With RPBE//r2SCAN+rVV10, we obtain for the etch step (*Ge)(*Si)SiCl2 + Cl(g) → (*Si)SiCl3 + *Ge• (Cl• breaking the Si-Ge back bond, from the Si side; once the site has reacted with 1 Cl2) on Si0.5Ge0.5(100)-(2×1), with one Cl on each dimer atom (1.22 nm² cell) (remark: not checked against measurements; includes the strain of a crowded layer; its electronic state is in doubt; one random arrangement of the alloy; without the halogen atom's spin-orbit coupling) a reaction energy from the separated reactants to the product of -1.64 eV. With r2SCAN+rVV10//rev-vdW-DF2, we obtain for the reaction Ni(cyclo[CCHCHCHCH])(Cp)* → Ni(Cp)* + cyclo[CCHCHCHCH]* on Si-terminated NiSi2(111) (remark: this method puts whole depositions too far uphill) a ΔrE for separately adsorbed species of -0.89 eV. With optB88-vdW//rev-vdW-DF2, we obtain for the reaction Al(CH3CH(CH2)CH3)3Cl* → Al(CH3CH(CH2)CH3)2Cl* + CH3CH(CH2)CH3* on Al-terminated θ-CuAl2(001) (remark: this method puts whole depositions too far uphill) a ΔrE for separately adsorbed species of -0.39 eV. With rev-vdW-DF2//r2SCAN+rVV10, we obtain for the reaction EtI → C2H4* + I* + H* (in which further bonds part too; EtI = iodoethane) on bare W(110) (1.13 nm² cell) (remark: not checked against measurements; other bonds change too) a ΔE, separated reactants → adsorbed products of -3.98 eV. With r2SCAN+rVV10//rev-vdW-DF2, we obtain for the reaction HI* → H* + I* on Si-terminated NbSi2(10-12) (remark: not checked against measurements) a ΔrE for separately adsorbed species of -1.95 eV. With optB88-vdW//rev-vdW-DF2, we obtain for MoO(NH3)Cl3* → MoO(NH3)Cl2* + Cl* on the Mo/N-terminated β-Mo2N(001) surface (remark: this method puts whole depositions too far uphill) a ΔrE for separately adsorbed species of 0.07 eV. Calculations on the reaction Si-N + H2O → Si-OH + H-N of one molecule with one Si-N bond in amorphous Si2N2O (lowest found in a search over such bonds) with rev-vdW-DF2 on r2SCAN+rVV10 geometries (remark: the same calculation in r2SCAN+rVV10 missed its lab check on reaction energies; a learned potential made the glass) yield an E(product) − E(empty glass) − E(free molecule) of -1.60 eV. With optB88-vdW//rev-vdW-DF2, we obtain for CH3* → CH2* + H* on Ru(10-11) (remark: not checked against measurements) a ΔrE for separately adsorbed species of -0.21 eV.